According to HSE, Cu2 Fe1 Ga1 S4 (C2) has a maximum spin magnetic moment on a single atom of 3.844 μB.

At the r2SCAN+rVV10 level, Al2 Cu1 Ni1 (R3m) shows a formation enthalpy of -0.09 eV atom⁻¹.

According to r²SCAN, Ag1 Au1 Mg1 Sr1 (R3m) has a cell parameter a of 4.708 Å, a length of lattice vector c of 15.88 Å, a theoretical density of 6.811 g cm⁻³, a ⟨dNN⟩ of 2.883 Å and a minimum nearest-neighbour distance of 2.759 Å.

According to GGA-PBEsol, Ag2 Be1 Si1 Te4 (I-4) has an orientationally averaged effective hole mass (harmonic average) of 0.205 m0, a VRH shear modulus G of 20.96 GPa, a Young's modulus (Voigt–Reuss–Hill average) of 55.63 GPa, a C11 of 74.58 GPa, a C12 of 44.66 GPa and a C13 of 44.76 GPa.

At the r²SCAN level, Ga2SbAs (Cmmm) shows a GaAs–GaSb mixing energy (P42/mnm endmembers as reference) of 19.45 meV atom⁻¹.

At the r2SCAN+SOC level, Al2 As1 In3 N4 (R3m) shows a N(E) within ~0.2 eV of EF of 0.053 states/eV per atom.

According to AM05, an In-for-Si substitution (In_Si) in ordered BeSn0.5Si0.5P2 (I-4) (1 of 5 replaced) (remark: doubtful: it includes the strain energy of another functional's geometry) has a substitutional energy of 1.19 eV.

At the HSE level, the (11-20) face of Ca2NCl (calcium nitride chloride) (P63/mmc) (3.6 Å thin film) shows a calculated band gap of 1.89 eV.

According to r2SCAN+rVV10, Ge3 Ni2 O8(100) surface (C2/m) (9.4 Å thin film) (remark: doubtful: it includes the strain energy of another functional's geometry) has a surface energy of 0.82 J/m².

At the PBEsol+DMFT level, Nb4 Ni1 P1 (P4/mcc) shows a largest long-lived d-shell local moment in the paramagnetic state of 0.055 μB, an instantaneous d-shell moment (maximum over sites) of 1.742 μB and a mass enhancement m*/m of 1.138.

At the r²SCAN level, a Lu-for-Sc substitution (Lu_Sc) in Fe4 Sc1 V1 (F-43m) (1 of 4 replaced) (remark: doubtful) shows a substitutional energy of 0.34 eV.

According to HSE, a Sb-for-In substitution (Sb_In) in Ni3Sn-type Ni3In (1 of 6 replaced) (remark: doubtful: it includes the strain energy of another functional's geometry) has a substitutional energy of -0.54 eV.